Computed values

F/Si(100)-(2×1) (1 ML, one F per dimer atom), surface Si atom (bonded to F, and to 2 F and N of the adsorbate; 0.4 Å below the adsorbate-free surface's top heavy atom) beside reacted NF3 (split into N (on Si) and 3 × F (on Si)), 0.85 nm⁻² coverage by HSE06 ΔSCF on r²SCAN+rVV10 geometries (remark: other products may be lower) => BE(Si 2p3/2) relative to E_vac of the surface prior to adsorption (single-line experimental calibration) 109.85 eV, Si 2p3/2 binding energy shift relative to the substrate peak 4.13 eV